Calculations on HgGaCl4 in P-1 with rVV10 yield a frequency of the lowest Γ-point optical mode (negative values denote imaginary frequencies) of 26.37 cm^-1.
With PET-MAD-S 1.6 (machine-learned potential), we obtain for Hg2Zn4TeSSe4 in C2 (+1.2% shear, axes [100] and [010]) a frequency of the lowest Γ-point optical mode (negative values denote imaginary frequencies) of 27.91 cm^-1.
With PBEsol+D3, we obtain for ICl3 in P-1 (under 4 GPa pressure) a frequency of the lowest Γ-point optical mode (negative values denote imaginary frequencies) of 63.76 cm^-1.
With PET-OMat-S+D3(BJ) (machine-learned potential), we obtain for Na2HfI6 in R-3 a frequency of the lowest Γ-point optical mode (negative values denote imaginary frequencies) of 28.20 cm^-1.
With r²SCAN+D3(BJ), we obtain for TaMo3Se7Te in P3m1 a frequency of the lowest Γ-point optical mode (negative values denote imaginary frequencies) of 16.15 cm^-1.
With HSE06, we obtain for NiCuAl2 in P-6m2 a frequency of the lowest Γ-point optical mode (negative values denote imaginary frequencies) of 113.9 cm^-1.
With PBEsol, we obtain for Al4PAsSb2 in R3m a frequency of the lowest Γ-point optical mode (negative values denote imaginary frequencies) of 41.66 cm^-1, a κl,avg (300 K) of 20.56 W/m·K, a κL perpendicular to c at 300 K of 23.59 W/m·K and a mean κ_lat of the monoisotopic crystal at T = 300 K of 20.75 W/m·K.
Calculations on La2In3Ge in Pmm2 with PET-MAD-S 1.6 (machine-learned potential) yield a frequency of the lowest Γ-point optical mode (negative values denote imaginary frequencies) of -33.65 cm^-1.